Calculations on an isolated pair of neutral Ni and La atoms (lowest electronic state found, head-on collision, by centre-of-mass energy) with scalar-relativistic MP2 (remark: not checked against measurements; less sure, as one determinant describes the pair poorly) yield a minimum interatomic separation R_min in a collision at 30 eV of 1.290 angstrom and a minimum interatomic separation R_min in a collision at 100 eV of 1.066 angstrom.
With scalar-relativistic LDA, we obtain for an isolated pair of neutral H and Ir atoms (lowest electronic state found, head-on collision, by centre-of-mass energy) (remark: not checked against measurements; lacks spin-orbit coupling, which matters here) a minimum interatomic separation R_min in a collision at 1 eV of 1.073 angstrom, a minimum interatomic separation R_min in a collision at 3 eV of 1.021 angstrom, a minimum interatomic separation R_min in a collision at 10 eV of 0.903 angstrom, a minimum interatomic separation R_min in a collision at 30 eV of 0.741 angstrom and a minimum interatomic separation R_min in a collision at 100 eV of 0.542 angstrom.
Calculations on an isolated pair of neutral He and Ti atoms (lowest electronic state found, head-on collision, by centre-of-mass energy) with scalar-relativistic Hartree-Fock (remark: not checked against measurements) yield a minimum interatomic separation R_min in a collision at 1000 eV of 0.2104 angstrom and a minimum interatomic separation R_min in a collision at 3000 eV of 0.1082 angstrom.
With scalar-relativistic MP2, we obtain for an isolated neutral Tc–Ba atom pair (lowest electronic state found, head-on collision, vs. center-of-mass energy) (remark: not checked against measurements; far from CCSD(T), as second order isn't enough) a minimum interatomic separation R_min in a collision at 10 eV of 1.665 angstrom.
Calculations on an isolated neutral Zn–Os atom pair (lowest electronic state found, head-on collision, vs. center-of-mass energy) with scalar-relativistic ωB97M-V (remark: not checked against measurements) yield a minimum interatomic separation R_min in a collision at 300 eV of 0.877 angstrom, a minimum interatomic separation R_min in a collision at 1000 eV of 0.658 angstrom and a minimum interatomic separation R_min in a collision at 3000 eV of 0.4848 angstrom.
Calculations on an isolated neutral Fe–Sr atom pair (lowest electronic state found, head-on collision, vs. center-of-mass energy) with scalar-relativistic CCSD(T) (remark: not checked against measurements; less sure, as one determinant describes the pair poorly) yield a minimum interatomic separation R_min in a collision at 3 eV of 1.863 angstrom, a minimum interatomic separation R_min in a collision at 10 eV of 1.517 angstrom and a minimum interatomic separation R_min in a collision at 1000 eV of 0.583 angstrom.
With scalar-relativistic r2SCAN, we obtain for an isolated neutral I–Hg atom pair (lowest electronic state found, head-on collision, vs. center-of-mass energy) (remark: not checked against measurements) a minimum interatomic separation R_min in a collision at 1000 eV of 0.780 angstrom and a minimum interatomic separation R_min in a collision at 3000 eV of 0.573 angstrom.
With scalar-relativistic CCSD(T), we obtain for an isolated pair of neutral H and Zr atoms (lowest electronic state found, head-on collision, by centre-of-mass energy) (remark: not checked against measurements) a minimum interatomic separation R_min in a collision at 1 eV of 1.247 angstrom, a minimum interatomic separation R_min in a collision at 3 eV of 1.152 angstrom, a minimum interatomic separation R_min in a collision at 10 eV of 0.965 angstrom, a minimum interatomic separation R_min in a collision at 30 eV of 0.749 angstrom, a minimum interatomic separation R_min in a collision at 100 eV of 0.520 angstrom and a minimum interatomic separation R_min in a collision at 300 eV of 0.3304 angstrom.
Calculations on an isolated neutral Be–Ag atom pair (lowest electronic state found, head-on collision, vs. center-of-mass energy) with scalar-relativistic Hartree-Fock (remark: not checked against measurements) yield a minimum interatomic separation R_min in a collision at 1000 eV of 0.3606 angstrom and a minimum interatomic separation R_min in a collision at 3000 eV of 0.2235 angstrom.
With scalar-relativistic MP2, we obtain for an isolated neutral Fe–Ir atom pair (lowest electronic state found, head-on collision, vs. center-of-mass energy) (remark: not checked against measurements; lacks spin-orbit coupling, which matters here; far from CCSD(T), as second order isn't enough) a minimum interatomic separation R_min in a collision at 10 eV of 1.424 angstrom and a minimum interatomic separation R_min in a collision at 30 eV of 1.270 angstrom.
Calculations on an isolated pair of neutral O and Cr atoms (lowest electronic state found, head-on collision, by centre-of-mass energy) with scalar-relativistic MP2 (remark: not checked against measurements) yield a minimum interatomic separation R_min in a collision at 1000 eV of 0.3685 angstrom and a minimum interatomic separation R_min in a collision at 3000 eV of 0.2284 angstrom.
With scalar-relativistic MP2, we obtain for an isolated neutral Se–Ta atom pair (lowest electronic state found, head-on collision, vs. center-of-mass energy) (remark: not checked against measurements; lacks spin-orbit coupling, which matters here) a minimum interatomic separation R_min in a collision at 1 eV of 1.742 angstrom, a minimum interatomic separation R_min in a collision at 3 eV of 1.694 angstrom, a minimum interatomic separation R_min in a collision at 10 eV of 1.580 angstrom, a minimum interatomic separation R_min in a collision at 30 eV of 1.401 angstrom, a minimum interatomic separation R_min in a collision at 100 eV of 1.143 angstrom and a minimum interatomic separation R_min in a collision at 300 eV of 0.903 angstrom.
With scalar-relativistic ωB97M-V, we obtain for an isolated neutral Ga–Hg atom pair (lowest electronic state found, head-on collision, vs. center-of-mass energy) (remark: not checked against measurements) a minimum interatomic separation R_min in a collision at 1 eV of 2.163 angstrom, a minimum interatomic separation R_min in a collision at 3 eV of 1.953 angstrom, a minimum interatomic separation R_min in a collision at 10 eV of 1.687 angstrom, a minimum interatomic separation R_min in a collision at 30 eV of 1.435 angstrom, a minimum interatomic separation R_min in a collision at 100 eV of 1.162 angstrom and a minimum interatomic separation R_min in a collision at 300 eV of 0.919 angstrom.
Calculations on an isolated neutral Ba–Ir atom pair (lowest electronic state found, head-on collision, vs. center-of-mass energy) with scalar-relativistic r2SCAN (remark: not checked against measurements; lacks spin-orbit coupling, which matters here) yield a minimum interatomic separation R_min in a collision at 1 eV of 1.824 angstrom, a minimum interatomic separation R_min in a collision at 3 eV of 1.770 angstrom, a minimum interatomic separation R_min in a collision at 10 eV of 1.654 angstrom, a minimum interatomic separation R_min in a collision at 30 eV of 1.484 angstrom and a minimum interatomic separation R_min in a collision at 100 eV of 1.249 angstrom.
Calculations on an isolated neutral B–Ta atom pair (lowest electronic state found, head-on collision, vs. center-of-mass energy) with scalar-relativistic ωB97M-V (remark: not checked against measurements) yield a minimum interatomic separation R_min in a collision at 1000 eV of 0.4136 angstrom and a minimum interatomic separation R_min in a collision at 3000 eV of 0.2698 angstrom.
With scalar-relativistic CCSD(T), we obtain for an isolated neutral Nb–Pd atom pair (lowest electronic state found, head-on collision, vs. center-of-mass energy) (remark: not checked against measurements) a minimum interatomic separation R_min in a collision at 1 eV of 1.776 angstrom, a minimum interatomic separation R_min in a collision at 3 eV of 1.702 angstrom, a minimum interatomic separation R_min in a collision at 10 eV of 1.557 angstrom, a minimum interatomic separation R_min in a collision at 30 eV of 1.370 angstrom, a minimum interatomic separation R_min in a collision at 300 eV of 0.912 angstrom and a minimum interatomic separation R_min in a collision at 3000 eV of 0.4845 angstrom.